Computed values

crystal	space group	system	experiment	method	remark	result
Mg4SnSiO8	P3m1	-	-	rigid-ion Morse (force field)	-	lowest optical phonon frequency at Γ (imaginary shown as negative) -64.81 cm^-1
CsGeI2Br	Pmmm	-	-	PET-MAD-S 1.6 (machine-learned potential)	-	lowest optical phonon frequency at Γ (imaginary shown as negative) -111.8 cm^-1
Mn3Fe2Co2	R3m	-	-	MEAM (force field)	-	lowest optical phonon frequency at Γ (imaginary shown as negative) 45.83 cm^-1
CaPdSi2Ge	I4mm	-	-	SevenNet-0 (machine-learned potential)	-	lowest optical phonon frequency at Γ (imaginary shown as negative) 29.69 cm^-1
Pd2CuGe	Fm-3m	-	-	SevenNet-l3i5 (machine-learned potential)	-	lowest optical phonon frequency at Γ (imaginary shown as negative) 103.0 cm^-1
Nb2MoPt	P4/mmm	-	-	hybrid DFT (HSE06)	-	lowest optical phonon frequency at Γ (imaginary shown as negative) 112.6 cm^-1
Ru3Ag2Co2	C2/m	-	-	MACE-MPA-0 (machine-learned potential)	-	lowest optical phonon frequency at Γ (imaginary shown as negative) 84.55 cm^-1
Pb2FeTaO6	P4/mmm	-	-	MACE-MPA-0 (machine-learned potential)	not the ground state	lowest optical phonon frequency at Γ (imaginary shown as negative) -110.0 cm^-1
Cu5Si	P-62m	-	-	MACE-MPA-0 (machine-learned potential)	-	lowest optical phonon frequency at Γ (imaginary shown as negative) 112.8 cm^-1
MoW6Al	R-3m	-	-	PET-OMat-S (machine-learned potential)	-	lowest optical phonon frequency at Γ (imaginary shown as negative) 104.6 cm^-1
RuPt4Zn	P4/mmm	-	-	PET-OMat-S (machine-learned potential)	-	lowest optical phonon frequency at Γ (imaginary shown as negative) 58.83 cm^-1
C22H14N2	P21/c	at 4.5 GPa	-	HSE06+D3(BJ)	-	lowest optical phonon frequency at Γ (imaginary shown as negative) 58.99 cm^-1
Ag2In2STe3	C2	-	-	MACE-MPA-0 (machine-learned potential)	-	lowest optical phonon frequency at Γ (imaginary shown as negative) 31.61 cm^-1
Na2FeC5N6H4O3	Pnnm	-3% biaxial strain parallel to (001)	unstrained Na2FeC5N6H4O3 (orthorhombic, Pnnm): refractive index 1.575 (at 589 nm, middle principal value)	DFT-PBEsol	-	lowest optical phonon frequency at Γ (imaginary shown as negative) -36.22 cm^-1; direction-averaged optical dielectric constant 2.614; static refractive index n(0) averaged over directions 1.617
In4GaP4Sb	Imm2	-	-	DFT-PBEsol	-	lowest optical phonon frequency at Γ (imaginary shown as negative) 32.98 cm^-1
C10F8	P21/c	-	-	r2SCAN+D3(BJ)	-	lowest optical phonon frequency at Γ (imaginary shown as negative) 23.39 cm^-1
BeHg2SSe2	Cmc21	-	-	DFT (r2SCAN)	-	lowest optical phonon frequency at Γ (imaginary shown as negative) 26.11 cm^-1
Zr2CoPtCu2In2	P-4m2	-	-	MACE-MPA-0 (machine-learned potential)	-	lowest optical phonon frequency at Γ (imaginary shown as negative) 20.84 cm^-1
NbRu4Al3	Cmmm	-	-	DFT-PBEsol	-	lowest optical phonon frequency at Γ (imaginary shown as negative) 139.4 cm^-1
ScAlO3	P63/mmc	-	-	MACE-MPA-0 (machine-learned potential)	-	lowest optical phonon frequency at Γ (imaginary shown as negative) -95.48 cm^-1
CaIn2S4	I422	-	-	MACE-MPA-0 (machine-learned potential)	-	lowest optical phonon frequency at Γ (imaginary shown as negative) -42.19 cm^-1
PtIn3	I4/mmm	-	-	HSE12	-	lowest optical phonon frequency at Γ (imaginary shown as negative) -37.95 cm^-1
Ca2PdH4	I4/mmm	-	-	DFT (LDA)	-	lowest optical phonon frequency at Γ (imaginary shown as negative) 134.3 cm^-1
Ag7Pt	C2/m	-	-	DFT-PBEsol	-	lowest optical phonon frequency at Γ (imaginary shown as negative) 58.97 cm^-1